Compound, Symmetry, Case, Method, Remark, Transition level (1+/1-) above Ev [eV], Transition level (1+/1-) below Ec [eV]
Cu₃PSe₄ (copper selenophosphate), I4̄2m, Cu self-interstitial, r2SCAN with HSE06 band edges, further charges may be stable, 0.82, 0.13